First-principles data

r²SCAN ΔSCF on r²SCAN+rVV10 geometries run on (101) surface of α-cristobalite SiO2 with a single-silanol density of 4.9 nm⁻², surface O atom (bonded to Si, and to Si of the adsorbate; 0.1 Å above the adsorbate-free surface's top heavy atom) beside the adsorbed product of the step O-SiH(NMe2)2* + H → O-SiH(NMe2)* + HNMe2 (earlier: SiH(NMe2)3 binds at O-H and loses NMe2 as HNMe2), coverage 0.61 per nm² (remark: its lab check passed, but had no case like this; the product may have lower forms) finished: core-level O 1s binding energy (from the vacuum level of the adsorbate-free surface, calibrated to one measured line) = 538.04 eV, core-level O 1s binding-energy shift (relative to the substrate's own line) = 0.07 eV, initial-state part of the O 1s shift (relative to the substrate's own line) = 0.23 eV, final-state (screening) part of the O 1s shift (relative to the substrate's own line) = -0.16 eV
PBEsol ΔSCF on r²SCAN+rVV10 geometries run on bare monoclinic HfO2(-111), surface O atom (bonded to H and 2 Hf; 0.1 Å above the adsorbate-free surface's top heavy atom) beside reacted HCl (split into Cl (on Hf) and H (on O)), coverage 0.76 per nm² (remark: its lab check passed, but had no case like this; other products may be lower) finished: core-level O 1s binding energy (from the vacuum level of the adsorbate-free surface, calibrated to one measured line) = 537.08 eV, core-level O 1s binding-energy shift (relative to the substrate's own line) = 1.43 eV
HSE06 ΔSCF on r²SCAN+rVV10 geometries run on Si(100)-(2×1) slab with one OH at the same end of every dimer in a row and one H at the opposite end, surface O atom (bonded to 2 Si; 1.4 Å below the adsorbate-free surface's top heavy atom) beside reacted H2O2 (split into 2 × OH (on Si)), coverage 0.85 per nm² (remark: other products may be lower) finished: core-level O 1s binding energy (from the vacuum level of the adsorbate-free surface, calibrated to one measured line) = 535.70 eV
r²SCAN ΔSCF run on monoclinic HfO2(010) between TiN(001) electrodes with 3.7 more O per nm², O atom (bonded to 4 Hf at 2.09 to 2.50 Å; 4.6 Å into the monoclinic HfO2(010) from the electrode's outer plane) in a stack (remark: atoms' shifts narrowly missed their lab check; one small model of the interface; the oxide's binding energies are probably too high) finished: core-level O 1s binding energy (from the Fermi level, calibrated to one measured line) = 530.94 eV
r²SCAN ΔSCF on r²SCAN+rVV10 geometries run on pristine InP (110) facet, O atom (bonded to H and C, and to In of the surface) of intact adsorbed MeOH, coverage 0.68 per nm² (remark: its lab check passed, but had no case like this) finished: core-level O 1s binding energy (from the vacuum level of the adsorbate-free surface, calibrated to one measured line) = 538.29 eV
r²SCAN ΔSCF on r²SCAN+rVV10 geometries run on bare monoclinic ZrO2(-111), O atom (bonded to H and C, and to Zr of the surface; donating an H bond to O) of intact adsorbed acetylacetone (enol), coverage 0.75 per nm² (remark: its lab check passed, but had no case like this; at best metastable, as a reacted form is lower) finished: core-level O 1s binding energy (from the vacuum level of the adsorbate-free surface, calibrated to one measured line) = 537.78 eV, core-level O 1s binding-energy shift (relative to the substrate's own line) = 2.63 eV, initial-state part of the O 1s shift (relative to the substrate's own line) = 1.31 eV, final-state (screening) part of the O 1s shift (relative to the substrate's own line) = 1.32 eV
r²SCAN ΔSCF on r²SCAN+rVV10 geometries run on bare Cu(111) slab, O atom (in CO; bonded to C) of reacted tricarbonyl(1,3-cyclohexadiene)ruthenium (split into C8H8O2Ru (on Cu) and CO (on Cu)), coverage 1.14 per nm² (remark: its lab check passed, but had no case like this; other products may be lower) finished: core-level O 1s binding energy (from the Fermi level, calibrated to one measured line) = 531.39 eV
RPBE ΔSCF on r²SCAN+rVV10 geometries run on bare Mo(110) slab, O atom (in MoO2; bonded to Mo, and to 2 Mo of the surface) of the adsorbed product of the step MoO2Cl* → MoO2* + Cl* (earlier: MoO2Cl2 dissociates at its bond to Cl), coverage 0.89 per nm² (remark: its lab check passed, but had no case like this; the product may have lower forms) finished: core-level O 1s binding energy (from the Fermi level, calibrated to one measured line) = 530.30 eV